Relaxed structures from a DFT study of RuCp2 adsorbed on bare W(110)

They can include metastable forms and reference structures, such as a clean host or a free molecule. Learned potentials proposed many of the starting structures, and made any amorphous part.

A slab (C10H10RuW64), relaxed in r2SCAN+rVV10 with the first 32 atoms held:
85
Lattice="10.9511 0 0 -3.6504 10.3248 0 0 0 28" pbc="T T F"
W 0.913 1.291 5
W 3.65 1.291 5
W 6.388 1.291 5
W 9.126 1.291 5
W 0 3.872 5
W 2.738 3.872 5
W 5.476 3.872 5
W 8.213 3.872 5
W -0.913 6.453 5
W 1.825 6.453 5
W 4.563 6.453 5
W 7.301 6.453 5
W -1.825 9.034 5
W 0.913 9.034 5
W 3.65 9.034 5
W 6.388 9.034 5
W 0 0 7.235
W 2.738 0 7.235
W 5.476 0 7.235
W 8.213 0 7.235
W -0.913 2.581 7.235
W 1.825 2.581 7.235
W 4.563 2.581 7.235
W 7.301 2.581 7.235
W -1.825 5.162 7.235
W 0.913 5.162 7.235
W 3.65 5.162 7.235
W 6.388 5.162 7.235
W -2.738 7.744 7.235
W 0 7.744 7.235
W 2.738 7.744 7.235
W 5.476 7.744 7.235
W 8.226 3.889 9.448
W -1.843 9.017 9.445
W 0.913 1.272 9.465
W 3.647 1.293 9.506
W 6.382 1.289 9.504
W 9.11 1.3 9.485
W 0.016 3.862 9.484
W 2.76 3.874 9.466
W 5.493 3.872 9.471
W -0.914 6.453 9.473
W 1.823 6.455 9.471
W 4.559 6.46 9.483
W 7.295 6.456 9.481
W 0.891 9.027 9.458
W 3.635 9.046 9.494
W 6.369 9.046 9.484
W 10.93 0.043 11.616
W -0.929 2.63 11.615
W -1.826 5.178 11.629
W 0.886 5.19 11.638
W 3.644 5.15 11.628
W 6.392 5.183 11.621
W -0.008 7.735 11.624
W 2.709 7.721 11.632
W -2.746 7.764 11.613
W 5.455 7.761 11.632
W 8.195 0.016 11.726
W 4.598 2.582 11.733
W 7.316 2.644 11.691
W -0.896 10.308 11.681
W 1.79 10.261 11.719
W 1.821 2.617 11.76
Ru 6.439 1.318 13.611
C 3.308 2.971 13.583
C 1.971 1.012 13.658
C 3.389 0.546 13.756
C 4.263 1.774 13.93
C 1.931 2.486 13.854
H 5.304 10.024 13.962
H 1.164 0.439 14.115
H 3.554 3.924 14.059
H -0.049 10.034 14.418
C 8.181 0.27 14.491
H 9.063 2.335 14.597
H 1.322 2.935 14.629
C 8.286 1.647 14.895
H 4.512 1.983 14.974
H 3.085 8.992 15.098
C 3.41 10.018 15.178
C 7.215 1.921 15.777
C 6.472 0.714 15.944
H 7.001 2.873 16.237
H 5.573 0.609 16.535

A slab (C10H10RuW64), relaxed in rev-vdW-DF2 with the first 32 atoms held:
85
Lattice="10.9873 0 0 -3.6624 10.3589 0 0 0 28.0924" pbc="T T F"
W 0.916 1.295 5.016
W 3.662 1.295 5.016
W 6.409 1.295 5.016
W 9.156 1.295 5.016
W 0 3.885 5.016
W 2.747 3.885 5.016
W 5.494 3.885 5.016
W 8.24 3.885 5.016
W -0.916 6.474 5.016
W 1.831 6.474 5.016
W 4.578 6.474 5.016
W 7.325 6.474 5.016
W -1.831 9.064 5.016
W 0.916 9.064 5.016
W 3.662 9.064 5.016
W 6.409 9.064 5.016
W 0 0 7.259
W 2.747 0 7.259
W 5.494 0 7.259
W 8.24 0 7.259
W -0.916 2.59 7.259
W 1.831 2.59 7.259
W 4.578 2.59 7.259
W 7.325 2.59 7.259
W -1.831 5.179 7.259
W 0.916 5.179 7.259
W 3.662 5.179 7.259
W 6.409 5.179 7.259
W -2.747 7.77 7.259
W 0 7.77 7.259
W 2.747 7.77 7.259
W 5.494 7.77 7.259
W 0.919 1.278 9.494
W 3.66 1.298 9.53
W 6.402 1.295 9.535
W 9.139 1.304 9.514
W 0.018 3.873 9.513
W 2.769 3.885 9.492
W 5.513 3.883 9.5
W 8.254 3.901 9.478
W -0.917 6.473 9.502
W 1.828 6.476 9.498
W 4.573 6.48 9.512
W 7.319 6.477 9.51
W -1.848 9.046 9.472
W 0.893 9.056 9.485
W 3.646 9.076 9.523
W 6.39 9.076 9.512
W 10.963 0.037 11.648
W 10.054 2.635 11.65
W 8.23 7.785 11.647
W 7.336 2.648 11.729
W -1.832 5.193 11.664
W 0.896 5.205 11.67
W 3.66 5.178 11.652
W 6.415 5.199 11.658
W -0.009 7.758 11.657
W 2.718 7.75 11.667
W 5.474 7.788 11.666
W -0.902 10.34 11.709
W 1.798 10.294 11.747
W 8.221 0.012 11.752
W 1.832 2.625 11.791
W 4.603 2.587 11.768
C 3.313 2.927 13.646
C 1.961 0.977 13.71
Ru 6.449 1.302 13.653
C 3.374 0.503 13.808
C 1.927 2.454 13.899
C 4.257 1.728 13.984
H 5.323 10.046 14.02
H 3.567 3.885 14.123
H 1.141 0.397 14.155
C 8.207 0.264 14.549
H -0.075 10.005 14.457
H 9.087 2.343 14.63
H 1.302 2.915 14.666
C 8.305 1.651 14.937
H 4.512 1.928 15.038
H 3.093 9.014 15.166
C 3.418 10.05 15.235
C 7.229 1.932 15.819
C 6.484 0.722 15.995
H 7.012 2.895 16.275
H 5.579 0.617 16.59

A slab (C10H10RuW64), relaxed in vdW-DF2 with the first 32 atoms held:
85
Lattice="11.2424 0 0 -3.7475 10.5994 0 0 0 28.7448" pbc="T T F"
W 0.937 1.325 5.133
W 3.747 1.325 5.133
W 6.558 1.325 5.133
W 9.369 1.325 5.133
W 0 3.975 5.133
W 2.811 3.975 5.133
W 5.622 3.975 5.133
W 8.431 3.975 5.133
W -0.937 6.625 5.133
W 1.873 6.625 5.133
W 4.684 6.625 5.133
W 7.495 6.625 5.133
W -1.874 9.274 5.133
W 0.937 9.274 5.133
W 3.747 9.274 5.133
W 6.558 9.274 5.133
W 0 0 7.428
W 2.811 0 7.428
W 5.622 0 7.428
W 8.431 0 7.428
W -0.937 2.65 7.428
W 1.873 2.65 7.428
W 4.684 2.65 7.428
W 7.495 2.65 7.428
W -1.874 5.299 7.428
W 0.937 5.299 7.428
W 3.747 5.299 7.428
W 6.558 5.299 7.428
W -2.811 7.95 7.428
W 0 7.95 7.428
W 2.811 7.95 7.428
W 5.622 7.95 7.428
W 0.95 1.313 9.733
W 9.35 1.338 9.733
W 0.021 3.959 9.738
W 2.835 3.977 9.713
W 5.646 3.971 9.726
W 8.444 3.989 9.703
W -0.938 6.62 9.724
W 1.87 6.626 9.716
W 4.682 6.633 9.729
W 7.489 6.625 9.733
W -1.885 9.256 9.701
W 0.91 9.271 9.71
W 3.73 9.284 9.742
W 6.545 9.286 9.728
W 3.744 1.329 9.767
W 6.547 1.331 9.764
W 11.203 0.013 11.91
W 10.289 2.675 11.919
W -1.873 5.305 11.935
W 0.934 5.315 11.936
W 3.754 5.322 11.908
W 6.567 5.308 11.933
W -0.004 7.935 11.927
W 2.788 7.939 11.938
W 5.605 7.972 11.943
W 8.42 7.951 11.925
W 4.672 2.656 12.046
W 7.489 2.682 12.039
W -0.925 10.536 12.002
W 1.869 10.551 12.038
W 4.677 10.591 11.996
W 1.89 2.702 12.087
Ru 6.66 1.282 13.985
C 3.379 2.822 14.089
C 3.412 0.426 14.293
C 2.052 0.871 14.313
C 1.98 2.34 14.274
C 4.313 1.649 14.376
H 3.631 3.778 14.536
H 1.223 0.264 14.651
H 5.554 10.536 14.712
H -0.038 10.101 14.771
H 1.285 2.876 14.909
C 8.487 0.444 15.208
H 9.172 2.588 15.249
H 4.721 1.81 15.372
C 8.45 1.845 15.548
H 3.413 9.344 15.835
C 3.639 10.398 15.873
C 7.318 2.058 16.371
C 6.675 0.792 16.576
H 6.999 3.006 16.775
H 5.77 0.632 17.143
